{"formula": "C10H10Cl6OZr", "sg": "P-1", "xc": "r²SCAN+rVV10", "zz component of the Zr electric-field-gradient tensor in its principal axis system [×10²¹ V/m²]": -7.40, "(V_xx − V_yy)/V_zz at the Zr site": 0.49, "abs(C_Q) for Zr [MHz]": 31.5, "highest nuclear quadrupole resonance frequency of zirconium [MHz]": 9.05, "zz component of the O electric-field-gradient tensor in its principal axis system [×10²¹ V/m²]": -13.3, "(V_xx − V_yy)/V_zz at the O site": 0.60}
{"formula": "Ce4ZrO10", "sg": "R-3m", "xc": "DFT (r2SCAN)", "zz component of the Zr electric-field-gradient tensor in its principal axis system [×10²¹ V/m²]": -6.50, "(V_xx − V_yy)/V_zz at the Zr site": 0.00, "abs(C_Q) for Zr [MHz]": 27.6, "highest nuclear quadrupole resonance frequency of zirconium [MHz]": 8.29}
{"formula": "rhombohedral Sr₂CaZn₂Ge₂", "sg": "R-3m", "xc": "r²SCAN+rVV10", "zz component of the Ge electric-field-gradient tensor in its principal axis system [×10²¹ V/m²]": -0.46, "(V_xx − V_yy)/V_zz at the Ge site": 0.00, "abs(C_Q) for Ge [MHz]": 2.18, "highest nuclear quadrupole resonance frequency of germanium [MHz]": 0.363}
{"formula": "Tl4PdP2S8", "sg": "P-1", "xc": "r²SCAN+rVV10", "zz component of the P electric-field-gradient tensor in its principal axis system [×10²¹ V/m²]": 1.87, "(V_xx − V_yy)/V_zz at the P site": 0.47}
{"formula": "monoclinic potassium hexachlorohafnate (K₂HfCl₆)", "sg": "P2₁/c", "xc": "r²SCAN+rVV10", "zz component of the K electric-field-gradient tensor in its principal axis system [×10²¹ V/m²]": 0.62, "(V_xx − V_yy)/V_zz at the K site": 0.70, "abs(C_Q) for K [MHz]": 0.908, "highest nuclear quadrupole resonance frequency of potassium [MHz]": 0.489, "zz component of the Hf electric-field-gradient tensor in its principal axis system [×10²¹ V/m²]": -1.57, "(V_xx − V_yy)/V_zz at the Hf site": 0.52}
{"formula": "monoclinic Na₂Cr₂HfS₆", "sg": "C2/m", "xc": "DFT (r2SCAN)", "zz component of the Na electric-field-gradient tensor in its principal axis system [×10²¹ V/m²]": -0.49, "(V_xx − V_yy)/V_zz at the Na site": 0.12, "abs(C_Q) for Na [MHz]": 1.24, "highest nuclear quadrupole resonance frequency of sodium [MHz]": 0.621, "zz component of the Cr electric-field-gradient tensor in its principal axis system [×10²¹ V/m²]": -0.80, "(V_xx − V_yy)/V_zz at the Cr site": 0.46}
{"formula": "monoclinic Co₃Rh₂Ir₄", "sg": "C2/m", "xc": "DFT (r2SCAN)", "zz component of the Rh electric-field-gradient tensor in its principal axis system [×10²¹ V/m²]": -3.25, "(V_xx − V_yy)/V_zz at the Rh site": 0.43}
{"formula": "tetragonal TiCoPdZn", "sg": "P4mm", "xc": "DFT (r2SCAN)", "zz component of the Zn electric-field-gradient tensor in its principal axis system [×10²¹ V/m²]": -1.99, "(V_xx − V_yy)/V_zz at the Zn site": 0.00, "abs(C_Q) for Zn [MHz]": 5.87, "highest nuclear quadrupole resonance frequency of zinc [MHz]": 1.76}
{"formula": "Tl3AsPo3", "sg": "R3m", "xc": "r²SCAN+rVV10", "zz component of the Tl electric-field-gradient tensor in its principal axis system [×10²¹ V/m²]": 8.91, "(V_xx − V_yy)/V_zz at the Tl site": 0.42, "zz component of the As electric-field-gradient tensor in its principal axis system [×10²¹ V/m²]": -9.77, "(V_xx − V_yy)/V_zz at the As site": 0.00, "abs(C_Q) for As [MHz]": 73.5, "highest nuclear quadrupole resonance frequency of arsenic [MHz]": 36.8}
{"formula": "tetragonal TiPd₁₂Al₃", "sg": "P4/mmm", "xc": "DFT (r2SCAN)", "zz component of the Ti electric-field-gradient tensor in its principal axis system [×10²¹ V/m²]": -0.19, "(V_xx − V_yy)/V_zz at the Ti site": 0.00, "abs(C_Q) for Ti [MHz]": 1.15, "highest nuclear quadrupole resonance frequency of titanium [MHz]": 0.246}
{"formula": "tetragonal Hf₂Ni", "sg": "I4/mcm", "xc": "DFT (r2SCAN)", "zz component of the Hf electric-field-gradient tensor in its principal axis system [×10²¹ V/m²]": -16.2, "(V_xx − V_yy)/V_zz at the Hf site": 0.75, "abs(C_Q) for Hf [MHz]": 1322, "highest nuclear quadrupole resonance frequency of hafnium [MHz]": 266, "zz component of the Ni electric-field-gradient tensor in its principal axis system [×10²¹ V/m²]": 1.16, "(V_xx − V_yy)/V_zz at the Ni site": 0.00}
{"formula": "orthorhombic SrNiZr₂N₄", "sg": "Cmcm", "xc": "DFT (r2SCAN)", "zz component of the Sr electric-field-gradient tensor in its principal axis system [×10²¹ V/m²]": -4.74, "(V_xx − V_yy)/V_zz at the Sr site": 0.25, "abs(C_Q) for Sr [MHz]": 34.9, "highest nuclear quadrupole resonance frequency of strontium [MHz]": 5.79, "zz component of the Ni electric-field-gradient tensor in its principal axis system [×10²¹ V/m²]": -4.34, "(V_xx − V_yy)/V_zz at the Ni site": 0.10}
{"formula": "tetragonal LaNiAsN", "sg": "P4/nmm", "xc": "DFT (r2SCAN)", "zz component of the N electric-field-gradient tensor in its principal axis system [×10²¹ V/m²]": 3.99, "(V_xx − V_yy)/V_zz at the N site": 0.00, "abs(C_Q) for N [MHz]": 1.97, "highest nuclear quadrupole resonance frequency of nitrogen [MHz]": 1.48}
{"formula": "CaScO(AsO4)", "sg": "C2/c", "xc": "DFT (r2SCAN)", "zz component of the Ca electric-field-gradient tensor in its principal axis system [×10²¹ V/m²]": -5.62, "(V_xx − V_yy)/V_zz at the Ca site": 0.94, "abs(C_Q) for Ca [MHz]": 5.55, "highest nuclear quadrupole resonance frequency of calcium [MHz]": 1.08, "zz component of the Sc electric-field-gradient tensor in its principal axis system [×10²¹ V/m²]": -11.6, "(V_xx − V_yy)/V_zz at the Sc site": 0.12}
{"formula": "cubic Ca₁₂Bi₄N₃Se", "sg": "Im-3m", "xc": "r²SCAN+rVV10", "zz component of the Bi electric-field-gradient tensor in its principal axis system [×10²¹ V/m²]": -4.80, "(V_xx − V_yy)/V_zz at the Bi site": 0.00, "abs(C_Q) for Bi [MHz]": 49.0, "highest nuclear quadrupole resonance frequency of bismuth [MHz]": 8.17, "zz component of the N electric-field-gradient tensor in its principal axis system [×10²¹ V/m²]": -2.35, "(V_xx − V_yy)/V_zz at the N site": 0.00}
{"formula": "GdFe3(BO3)4", "sg": "R32", "xc": "r²SCAN+U", "zz component of the Gd electric-field-gradient tensor in its principal axis system [×10²¹ V/m²]": -9.44, "(V_xx − V_yy)/V_zz at the Gd site": 0.00, "abs(C_Q) for Gd [MHz]": 290, "highest nuclear quadrupole resonance frequency of gadolinium [MHz]": 145, "zz component of the Fe electric-field-gradient tensor in its principal axis system [×10²¹ V/m²]": -1.66, "(V_xx − V_yy)/V_zz at the Fe site": 0.07}